RuV₂TiO₆ (#146) by PBEsol → lattice constant a 4.882 Å, unit-cell parameter c 14.42 Å, ρ 5.807 g/cm3, mean nearest-neighbor separation 1.954 Å, minimum first-shell distance around Ti 1.927 Å, maximum first-shell bond length around titanium 2.061 Å